## CaYAuGe in F-43m, (110) surface, 10.1 Å film
r²SCAN+SOC results
remark: doubtful
density of states within about 0.2 eV of the Fermi energy: 0.178 states/eV per atom

## PtAg in P4/nmm, No. 129
r2SCAN results
density of states within about 0.2 eV of the Fermi energy: 0.787 states/eV per atom
average Fermi velocity: 4.518 10⁵ m/s

## MgScRhPd in F-43m, (110) surface, 8.9 Å film
BLYP results
remark: doubtful
density of states within about 0.2 eV of the Fermi energy: 0.490 states/eV per atom

## Y3Rh2Sn, (101) film, about 10 Å thick (on the ordered crystal's own axes)
mBEEF results
density of states within about 0.2 eV of the Fermi energy: 0.584 states/eV per atom

## Pt2Pd5 in C2/m, No. 12
r²SCAN+SOC results
density of states within about 0.2 eV of the Fermi energy: 1.694 states/eV per atom

## Ta3W2Mo3 in Immm, (010) surface, 11.2 Å film
HSE06 results
remark: doubtful
density of states within about 0.2 eV of the Fermi energy: 0.483 states/eV per atom

## MnPd4Cu4(100) in I4/mmm, No. 139, 7.9 Å thick
PBEsol results
density of states within about 0.2 eV of the Fermi energy: 0.546 states/eV per atom
degree of spin polarisation around EF: -3.89 %
largest local spin magnetic moment μ_spin: 3.677 μ_B

## Zr2S(11-20) in P-3m1, No. 164, 7.0 Å thick
HSE06 results
density of states within about 0.2 eV of the Fermi energy: 0.571 states/eV per atom